DFT results

formula & case & theory & remark & result \\
\hline
bare W(110) slab & reaction [C7H17NO2Si]H* + Hf(NMe2)4 → [C7H17NO2Si]Hf(NMe2)3* + HNMe2 (Hf(NMe2)4 = tetrakis(dimethylamido)hafnium) at a full inhibitor layer of (3-aminopropyl)triethoxysilane (bound by APTES → SiC7H18NO2* + C2H5O*; 1.3 per nm²), lateral cell area: 1.48 nm² & rev-vdW-DF2//r2SCAN+rVV10 & not checked against measurements; the reference layer relaxed to a lower form & transition-state energy relative to the separated reactants 0.27 eV; adsorbed-product state energy with respect to the isolated reactants -0.29 eV; ΔE, separated reactants → separated products 0.27 eV \\
a-HfO$_{2}$ slab with 6.7 surface OH per nm² & reaction O-H* + Hf(NMe2)4 → O-Hf(NMe2)3* + HNMe2 (Hf(NMe2)4 = tetrakis(dimethylamido)hafnium) at a full inhibitor layer of isopropanol (bound by iPrOH + OH* → C3H7O* + H2O; 5.0 per nm²), less one molecule per cell,, lateral cell area: 1.19 nm² & optB88-vdW//r2SCAN+rVV10 & not checked against measurements; one patch of a glass that a learned potential made & transition-state energy relative to the separated reactants 1.51 eV; activation energy from the adsorbed state 2.45 eV; change in transition-state energy due to the inhibitor (inhibited − uninhibited, most favorable site on each) 3.53 eV; adsorbed-product state energy with respect to the isolated reactants 0.76 eV; ΔE, separated reactants → separated products 0.64 eV \\
amorphous Si3N4 with 4.3 NH2 and 4.3 NH per nm² & reaction N-H* + Mn(iPr-amd)2 → N-Mn(iPr-amd)* + HiPr-amd (Mn(iPr-amd)2 = bis(N,N'-diisopropylacetamidinato)manganese), 2.33 nm² cell & rev-vdW-DF2//r2SCAN+rVV10 & r2SCAN+rVV10 missed its lab check on barriers; a higher saddle may lie on the way; its edge-sharing tetrahedra may be unusually reactive; one patch of a glass that a learned potential made; the slab has a lower form & transition-state energy relative to the separated reactants -0.86 eV \\
bare Ru(0001) slab & reaction Hf(NMe2)4 → C8H23HfN4* + H* (by C-H scission; Hf(NMe2)4 = tetrakis(dimethylamido)hafnium) at a full inhibitor layer of octylphosphonic acid (bound by OctPO3H2 → PC8H18O3* + ½ H2; 5.7 per nm²), less one molecule per cell,, lateral cell area: 1.57 nm² & rev-vdW-DF2//r2SCAN+rVV10 & not checked against measurements; from a constrained structure, not a true saddle; the reference layer relaxed to a lower form & transition-state energy relative to the separated reactants 6.20 eV; activation energy from the adsorbed state 6.83 eV; change in transition-state energy due to the inhibitor (inhibited − uninhibited, most favorable site on each) 9.04 eV \\
bare Cu(111) slab & reaction Ru(PhEt)(Et-chd) → Ru(Et-chd)* + PhEt* (Ru(PhEt)(Et-chd) = (1-ethyl-1,4-cyclohexadiene)(ethylbenzene)ruthenium) at a full inhibitor layer of butanethiol (bound by BuSH → C4H9S* + ½ H2; 6.1 per nm²), less one molecule per cell,, lateral cell area: 1.48 nm² & optB88-vdW//r2SCAN+rVV10 & not checked against measurements; a surface atom is drawn up, over an unknown barrier; from a constrained structure, not a true saddle; the inhibitors move aside, over an unknown barrier & transition-state energy relative to the separated reactants 2.01 eV; activation energy from the adsorbed state 2.93 eV; change in transition-state energy due to the inhibitor (inhibited − uninhibited, most favorable site on each) 2.34 eV \\
methylated amorphous SiO2 (a model of SiOCH), with 2.8 Si-CH3 and 1.4 OH per nm² & reaction PhPO3H2 → C6H6O3P* + H* (by O-H scission, opening one of the surface's Si-O bonds; PhPO3H2 = phenylphosphonic acid), 1.45 nm² cell & optB88-vdW//r2SCAN+rVV10 & r2SCAN+rVV10 missed its lab check on barriers; a lower path may exist; one patch of a glass that a learned potential made; the slab may have a lower form & transition-state energy relative to the separated reactants 0.13 eV \\
native cobalt oxide, modelled as wurtzite CoO(0001) with 5.7 bridging OH/nm² & reaction MoO2Cl2 → MoO2Cl* + Cl* at a full inhibitor layer of aniline (bound by aniline + OH* → C6H6N* + H2O; 3.6 per nm²), less one molecule per cell,, lateral cell area: 1.40 nm² & HSE06-D3(BJ)//r2SCAN+rVV10 & not checked against measurements; from a constrained structure, not a true saddle; the constraint may raise the top & transition-state energy relative to the separated reactants -2.47 eV; activation energy from the adsorbed state -0.30 eV; change in transition-state energy due to the inhibitor (inhibited − uninhibited, most favorable site on each) 0.09 eV \\
wurtzite ZnO(0001) surface hydroxylated with 5.6 OH/nm² at bridging sites & reaction Ru(dmbd)(CO)3 → Ru(dmbd)(CO)2* + CO (Ru(dmbd)(CO)3 = tricarbonyl(2,3-dimethylbutadiene)ruthenium), lateral cell area: 1.08 nm² & HSE06-D3(BJ)//r2SCAN+rVV10 & r2SCAN+rVV10 missed its lab check on barriers; the polar slab has an unscreened field & transition-state energy relative to the separated reactants 0.68 eV \\
adsorbate-free (010) face of NiSi (Miller indices referred to the Pnma cell with b shortest) & reaction MoO2Cl2 → MoO2Cl2* (between the inhibitors) at a full inhibitor layer of butanethiol (bound by BuSH → C4H9S* + H*; 4.4 per nm²), less one molecule per cell,, lateral cell area: 1.13 nm² & optB88-vdW//r2SCAN+rVV10 & not checked against measurements; the reference layer relaxed to a lower form; the slab has a lower form; the top may be a constrained point on the way into the layer & transition-state energy relative to the separated reactants -0.39 eV; activation energy from the adsorbed state 0.36 eV \\
hydroxylated rutile SnO2(110), with 4.7 terminal OH and 4.7 bridging OH per nm² & reaction O-H* + Hf(NMe2)4 → O-Hf(NMe2)3* + HNMe2 (Hf(NMe2)4 = tetrakis(dimethylamido)hafnium) at a full inhibitor layer of (dimethylamino)trimethylsilane (bound by SiMe3(NMe2) + H* → SiC3H9* + C2H7N; 2.3 per nm²), 1.29 nm² cell & HSE06-D3(BJ)//r2SCAN+rVV10 & not checked against measurements; from a constrained structure, not a true saddle; may be too low, as electrons probably enter the slab's coarsely sampled conduction band; sensitive to the slab's thickness & transition-state energy relative to the separated reactants 1.79 eV; activation energy from the adsorbed state 2.41 eV \\
bare Mo(110) slab & reaction Mo(CO)6 → Mo(CO)5* + CO* at a full inhibitor layer of hexanethiol (bound by HexSH → C6H13S* + ½ H2; 5.9 per nm²), lateral cell area: 1.54 nm² & optB88-vdW//r2SCAN+rVV10 & not checked against measurements; a structure isn't fully relaxed; the inhibitors move aside, over an unknown barrier; the top may be a constrained point on the way into the layer & transition-state energy relative to the separated reactants 4.83 eV; change in transition-state energy due to the inhibitor (inhibited − uninhibited, most favorable site on each) 9.15 eV \\
amorphous MoO3 with 4.1 OH per nm² (a model of molybdenum's native oxide) & reaction O-[C4H12NSi]* + Hf(NMe2)4 → O-Hf(NMe2)3* + [C4H12NSi]NMe2 (Hf(NMe2)4 = tetrakis(dimethylamido)hafnium) at a full inhibitor layer of bis(dimethylamino)dimethylsilane (bound by SiMe2(NMe2)2 + H* → SiC4H12N* + C2H7N; 2.0 per nm²), less one molecule per cell,, 1.46 nm² cell & HSE06-D3(BJ)//r2SCAN+rVV10 & not checked against measurements; a structure isn't fully relaxed; from a constrained structure, not a true saddle; its electronic state is in doubt; may be too low, as electrons probably enter the slab's coarsely sampled conduction band; one patch of a glass that a learned potential made & transition-state energy relative to the separated reactants 0.28 eV; activation energy from the adsorbed state 2.24 eV \\